harmonic transition-state theory on rev-vdW-DF2 predicts that the elementary step CHCHC(C)O* + * → CCHC(C)O* + H* on Mo(321) (remark: this method missed its lab check on barriers) has a log10 k_fwd (s⁻¹) at 200 °C of 8.7, a log10 k_fwd (s⁻¹) at 300 °C of 9.5, a log10 k_fwd (s⁻¹) at 400 °C of 10.1 and a 300 °C reverse rate constant per site at unit coverages, log10(k/s⁻¹) of 5.7.

harmonic transition-state theory on r²SCAN+rVV10//rev-vdW-DF2 gives the elementary step CNH2* + * → CNH* + H* on Ir(111) (remark: the same calculation in rev-vdW-DF2 missed its lab check on barriers) a log10 k_fwd (s⁻¹) at 200 °C of -0.7, a log10 k_fwd (s⁻¹) at 300 °C of 1.5, a log10 k_fwd (s⁻¹) at 400 °C of 3.1 and a 300 °C reverse rate constant per site at unit coverages, log10(k/s⁻¹) of 3.0.

harmonic transition-state theory on rev-vdW-DF2 gives the reaction Mo(N(CH3)2)(NH)* → Mo(N(CH3)2)N* + H* on Mo/N-terminated β-Mo2N(001) (remark: this method missed its lab check on barriers) a log10 k_fwd (s⁻¹) at 200 °C of 1.4, a log10 k_fwd (s⁻¹) at 300 °C of 3.4, a log10 k_fwd (s⁻¹) at 400 °C of 4.9 and a 300 °C reverse rate constant per site at unit coverages, log10(k/s⁻¹) of 3.6.

harmonic transition-state theory on RPBE//rev-vdW-DF2 gives the elementary step HCN* + * → CN* + H* on Ru(10-11) a log10 k_fwd (s⁻¹) at 200 °C of 8.9, a log10 k_fwd (s⁻¹) at 300 °C of 9.7, a log10 k_fwd (s⁻¹) at 400 °C of 10.2, a 300 °C reverse rate constant per site at unit coverages, log10(k/s⁻¹) of 5.6 and a log10 of the reactive sticking coefficient at 300 °C of 0.0.